DFT (r2SCAN) run on Pb5STe4 (space group I4/mmm), +2% biaxial strain in (001), no Poisson relaxation finished: CBM effective mass = 0.24 m₀
DFT (r2SCAN) run on KLaHf2O6 (space group Amm2) (remark: doubtful) finished: CBM effective mass = 0.72 m₀
DFT (PBE) run on B1 lithium chloride, +2% biaxial strain in (001), no Poisson relaxation finished: CBM effective mass = 0.46 m₀
revPBE run on wurtzite magnesium telluride, -1% (0001) biaxial strain finished: CBM effective mass = 0.19 m₀
GLLB-SC run on B2AsSb (space group R3m) finished: CBM effective mass = 0.30 m₀
DFT (PBEsol) run on Hf2ZrSnO8 (space group Pm) finished: CBM effective mass = 0.55 m₀
DFT (r2SCAN) run on CaHf2O5 (space group Cmcm), -1.5% (001) biaxial strain finished: CBM effective mass = 0.50 m₀
DFT (PBEsol) run on Cd7ZnSe8 (space group P3m1), under +3.6% shear between [11-20] and [0001] finished: CBM effective mass = 0.06 m₀
DFT (PBEsol) run on Al2B2N3As (space group Pmm2), under 8 GPa (remark: doubtful: the gap is so narrow that the bands may be inverted) finished: CBM effective mass = 0.12 m₀
DFT (PBE) run on InP (indium(III) phosphide) finished: CBM effective mass = 0.04 m₀; vs measured: electron mass 0.077 m_e (conductivity)
mBJ run on NaLiNb2O6 (space group R3), +3.6% (0001) biaxial strain (remark: doubtful: the k-points may have missed a band edge, or a crossing of bands) finished: CBM effective mass = 1.40 m₀
WC run on Ge2Sc2Se5 (space group P-3m1) finished: CBM effective mass = 0.23 m₀